- LaNiRhSbP (P4/nmm): r2SCAN meta-GGA quadrupole coupling size (Sb) 295 MHz, highest NQR line (Sb) 88.5 MHz, field gradient Vzz (P) -1.20 ×10²¹ V/m², field gradient's asymmetry (P) 0.00
- CuPt4NiFe2 (#99): r2SCAN meta-GGA quadrupole coupling size (Cu) 3.58 MHz, highest NQR line (Cu) 1.79 MHz
- Zn2Pd3Sc (#65): r2SCAN meta-GGA quadrupole coupling size (Zn) 4.07 MHz, highest NQR line (Zn) 1.12 MHz
- SnPdMg (#62): r2SCAN meta-GGA quadrupole coupling size (Pd) 36.0 MHz, highest NQR line (Pd) 10.3 MHz, field gradient Vzz (Sn) 13.2 ×10²¹ V/m², field gradient's asymmetry (Sn) 0.28
- Pu2InBr6 (#162): r²SCAN+U quadrupole coupling size (Br) 65.6 MHz, highest NQR line (Br) 33.7 MHz
- InZnPt (#189): r2SCAN meta-GGA quadrupole coupling size (In) 23.0 MHz, highest NQR line (In) 3.58 MHz
- Al3Cu2NiHf2Y (#38): r2SCAN meta-GGA quadrupole coupling size (Cu) 17.1 MHz, highest NQR line (Cu) 8.62 MHz
- Ga4Rh2RuCa (#166): r2SCAN meta-GGA quadrupole coupling size (Ru) 29.3 MHz, highest NQR line (Ru) 8.80 MHz, field gradient Vzz (Rh) -1.81 ×10²¹ V/m², field gradient's asymmetry (Rh) 0.00
- MnNbTa4 (#123): r2SCAN meta-GGA quadrupole coupling size (Mn) 24.1 MHz, highest NQR line (Mn) 7.22 MHz
- LaCa3As3 (#198): r²SCAN+rVV10 quadrupole coupling size (As) 44.8 MHz, highest NQR line (As) 24.7 MHz
- NbTi2Zr (#51): r2SCAN meta-GGA quadrupole coupling size (Ti) 6.32 MHz, highest NQR line (Ti) 1.31 MHz, field gradient Vzz (Nb) 9.56 ×10²¹ V/m², field gradient's asymmetry (Nb) 0.11, quadrupole coupling size (Nb) 74.0 MHz, highest NQR line (Nb) 12.3 MHz
- CaNi5As2 (Immm): r2SCAN meta-GGA quadrupole coupling size (As) 48.4 MHz, highest NQR line (As) 24.4 MHz
- La2O2(SO4) (I-42m): r2SCAN meta-GGA quadrupole coupling size (S) 0.467 MHz, highest NQR line (S) 0.233 MHz
- Cs3SbF8 (#186): r2SCAN meta-GGA quadrupole coupling size (Sb) 24.1 MHz, highest NQR line (Sb) 7.24 MHz
- AlRu2Ge (#123): r2SCAN meta-GGA quadrupole coupling size (Al) 3.45 MHz, highest NQR line (Al) 1.04 MHz, field gradient Vzz (Ge) 2.74 ×10²¹ V/m², field gradient's asymmetry (Ge) 0.00, quadrupole coupling size (Ge) 13.0 MHz, highest NQR line (Ge) 2.17 MHz
- SrMgNi(PO4)2 (P-1): r²SCAN+U quadrupole coupling size (Mg) 9.26 MHz, highest NQR line (Mg) 2.60 MHz, field gradient Vzz (Ni) 5.69 ×10²¹ V/m², field gradient's asymmetry (Ni) 0.23, quadrupole coupling size (Ni) 22.3 MHz, highest NQR line (Ni) 11.2 MHz
- PdIrNb2 (#123): r2SCAN meta-GGA quadrupole coupling size (Pd) 11.5 MHz, highest NQR line (Pd) 3.46 MHz
- ScAuSrSe3 (#63): r2SCAN meta-GGA quadrupole coupling size (Sc) 10.7 MHz, highest NQR line (Sc) 2.29 MHz
- AcMgCsF6 (#74): r2SCAN meta-GGA quadrupole coupling size (Mg) 7.16 MHz, highest NQR line (Mg) 2.15 MHz, field gradient Vzz (Ac) -29.6 ×10²¹ V/m², field gradient's asymmetry (Ac) 0.68
- ReSr2LiN4 (#11): r2SCAN meta-GGA quadrupole coupling size (Re) 309 MHz, highest NQR line (Re) 81.8 MHz
- IrCaN (#131): r2SCAN meta-GGA quadrupole coupling size (N) 2.45 MHz, highest NQR line (N) 1.88 MHz
- Cu4Mn (#87): r2SCAN meta-GGA quadrupole coupling size (Cu) 3.86 MHz, highest NQR line (Cu) 1.99 MHz
- Hf2TaCo (P4/mmm): r2SCAN meta-GGA quadrupole coupling size (Ta) 249 MHz, highest NQR line (Ta) 53.5 MHz, field gradient Vzz (Co) -0.62 ×10²¹ V/m², field gradient's asymmetry (Co) 0.00, quadrupole coupling size (Co) 6.28 MHz, highest NQR line (Co) 1.35 MHz
- Ni14TaMg (#123): r2SCAN meta-GGA quadrupole coupling size (Ta) 392 MHz, highest NQR line (Ta) 84.1 MHz